| Formula | Symmetry | Case | Method | Average strain perpendicular to the loading direction [%] |
|---|---|---|---|---|
| CdZnSSe | P3m1, #156 | uniaxially strained by -1.2% along [0001] | LDA | 0.360 |
| wurtzite InAs | P6₃mc, #186 | uniaxially strained by -1% along [11̄00] | PBE | 0.278 |
| TiSiC₂ | P3m1, #156 | uniaxially strained by -1% along [0001] | PBE | 0.243 |
| Au₂CuSn₃ | P3̄m1, #164 | uniaxially strained by -0.75% along [0001] | PBEsol | 0.216 |
| TiO2 | P3121 | +0.75% uniaxial strain along [0001] | PBE | -0.322 |
| Ge₃Si₃N₈ | P6̄, #174 | uniaxially strained by +2% along [0001] | PBE | -0.392 |
| wurtzite InP | P6₃mc, #186 | uniaxially strained by +2.4% along [0001] | PBEsol | -0.510 |
| MgInAlO₄ | R3m, #160 | uniaxially strained by +2% along [11̄00] | PBEsol | -0.648 |
| FeZnTe2 | P-4m2 | +2.4% uniaxial strain along [110] | rev-vdW-DF2 | -0.804 |
| CoNiSi₄ | R3̄m, #166 | uniaxially strained by +4.5% along [0001] | PBE | -1.036 |
| MoVS₄ | P6̄m2, #187 | uniaxially strained by +2% along [11̄00] | rev-vdW-DF2 | -0.385 |
| Ta₂VC₃ | P3̄m1, #164 | uniaxially strained by -1.6% along [0001] | PBE | 0.439 |
| YAlO₃ | R32, #155 | uniaxially strained by -2% along [0001] | PBEsol | 0.521 |
| TaVC₂ | P6̄m2, #187 | uniaxially strained by +1% along [0001] | PBE | -0.293 |
| CaCdGeP2 | P63mc | +2% uniaxial strain along [11-20] | PBEsol | -0.854 |
| YMoSe3 | P3m1 | -1.5% uniaxial strain along [11-20] | PBE+D3(BJ) | 0.491 |
| Pt₂NiCuAl₅ | P3m1, #156 | uniaxially strained by +1.5% along [0001] | PBEsol | -0.636 |
| gamma-SnF2 | P41212 | +3% uniaxial strain along [001] | PBEsol | -0.676 |
| InAlP2 | R3m | -2.4% uniaxial strain along [11-20] | r2SCAN | 0.616 |
| Co₃Pt₂Pd | P4/mmm, #123 | uniaxially strained by +0.8% along [110] | PBEsol | -0.283 |
| Al2PAs | P3m1 | -3% uniaxial strain along [0001] | PBEsol | 0.674 |
| rhombohedral Sb | R-3m | +1.5% uniaxial strain along [0001] | PBE | -0.259 |
| Na₂Sr₂CS | P6̄, #174 | uniaxially strained by +1.5% along [0001] | PBEsol | -0.407 |
| Zr₄Al₂CN | P3̄m1, #164 | uniaxially strained by -1.5% along [112̄0] | PBEsol | 0.349 |
| WMoS₃Se | P3m1, #156 | uniaxially strained by +1.5% along [11̄00] | PBE+D3(BJ) | -0.260 |
| rhombohedral BaTiO3 | R3m | -0.5% uniaxial strain along [0001] | PBE | 0.044 |
| Al₂NP | R3m, #160 | uniaxially strained by -1% along [11̄00] | PBEsol | 0.273 |
| Ta₆CN₂ | P312, #149 | uniaxially strained by -1.2% along [0001] | LDA | 0.354 |
| In₂GaAlO₆ | R3, #146 | uniaxially strained by -0.75% along [11̄00] | PBEsol | 0.249 |
| CdMnTe₂ | P3̄m1, #164 | uniaxially strained by -1% along [0001] | LDA | 0.434 |
| Cd₄HgS₅ | P3m1, #156 | uniaxially strained by -1.6% along [0001] | PBEsol | 0.533 |
| Hf₂Ti₃N₅ | R3̄m, #166 | uniaxially strained by +2.4% along [0001] | PBEsol | -0.666 |